Calculated properties

- Cd$_2$Ta$_2$O$_7$ [Fd$\bar{3}$m], (110) slab: r²SCAN+rVV10 (remark: a learned potential puts a cut that couldn't be used 0.35 J/m² lower) ionization potential (semilocal DFT) 5.27 eV, χ (semilocal DFT) 2.66 eV